Simulation summary

compound & space group & case & functional & remark & substitutional energy [eV] \\
\hline
NiAs-type TiS & - & substitutional Li on the Ti site, 1/18 substitution & r²SCAN+SOC & doubtful: it includes the strain energy of another functional's geometry & 0.22 \\
NbWMoCu & F-43m & Pd substituting for Cu, 1 in 8 & r2SCAN & - & -0.42 \\
BeAg2SnTe4 & I-42m & Cu substituting for Ag, 1 in 8 & PBEsol & - & -0.08 \\
palladium germanide Pd$_{2}$Ge & P31m, No. 157 & substitutional Ti on the Pd site (11-fold site), 1/18 substitution & MACE-MPA-0 (machine-learned potential) & - & 0.01 \\
Fe4CoGa & P4/mmm & Sn substituting for Ga, 1 in 4 & PET-OMat-S (machine-learned potential) & - & 0.96 \\
2H-NbSe$_{2}$ & P6$_{3}$/mmc, No. 194 & substitutional Zr on the Nb site, 1/8 substitution & rVV10 & doubtful: the cells may differ in a second way, such as a distortion that only some of them made, so their differences needn't come from the stated change & -0.80 \\
yttrium copper silicide Y$_{3}$Cu$_{4}$Si$_{4}$ & C2/m, No. 12 & substitutional Co on the Cu site, 1/12 substitution & PET-OMat-S (machine-learned potential) & - & 0.01 \\
VRuRhZn & F-43m & Ti substituting for V, 1 in 8 & PET-MAD-S 1.6 (machine-learned potential) & - & -1.01 \\
SnGe6Si9 & Pm & Ga substituting for Si (site 1 of 9), 1 in 18 & MS-B86bl & doubtful: it includes the strain energy of another functional's geometry & 0.33 \\
orthorhombic ZnSiN$_{2}$ & Pna2$_{1}$, No. 33 & substitutional Cu on the Zn site, 1/8 substitution & HSE06 & doubtful: it includes the strain energy of another functional's geometry & 2.11 \\
B$_{3}$Si & Imma, No. 74 & substitutional Se on the Si site (site 1 of 2), 1/16 substitution & SOGGA & - & 0.56 \\
cobalt silicide Co$_{3}$Si & P6$_{3}$/mmc, No. 194 & substitutional Mo on the Co site, 1/18 substitution & MS-B86bl & doubtful: it includes the strain energy of another functional's geometry & 0.75 \\